crystal & system & method & result \\
\hline
product complex for the gas-phase ligand-exchange reaction Ga(C$_{2}$H$_{5}$)$_{3}$ + Ga(CH$_{3}$)$_{3}$ → Ga(C$_{2}$H$_{5}$)$_{2}$(CH$_{3}$) + Ga(C$_{2}$H$_{5}$)(CH$_{3}$)$_{2}$ & singlet state & ωB97X-D3(BJ) & Ga–C distance for the longer bond formed in the reaction 2.18 Å; Ga-C Mayer index, longer of the reaction's new bonds 0.57 \\
the gas-phase protolysis Ga(C2H5)2(NH2) + NH3 → Ga(C2H5)(NH2)2 + C2H6 & - & ωB97X-D3(BJ) & internuclear separation of the reacting Ga–C bond in the first reactant 1.97 Å; Ga–C Mayer bond order in the first reactant (reacting bond) 1.02; net charge on the Ga atom in reactant 1 by Hirshfeld partitioning 0.50 e; length of the reacting H–N bond in the second reactant 1.01 Å; Mayer bond order in reactant 2 of the H–N bond involved in the reaction 1.00 \\